Calculated properties

Q: What does HSE06 hybrid DFT give for BaLaMgTaO6 (F-43m, No. 216)?
A: The magnetization M is 0.00 Bohr magnetons per atom.

Q: What does r2SCAN+D4 give for HeLiBr (P63mc)?
A: The magnetization M is 0.00 Bohr magnetons per atom.

Q: What does r2SCAN+rVV10 give for Na2TiS3 (C2/m, No. 12)?
A: The magnetization M is 0.00 Bohr magnetons per atom.

Task: estimate the r2SCAN meta-GGA result for allabogdanite (Fe2P) (Pnma).
Answer: magnetization M 1.02 Bohr magnetons per atom
In the lab, Fe2P (hexagonal, P-62m) shows a saturation moment per atom of 0.98 μB.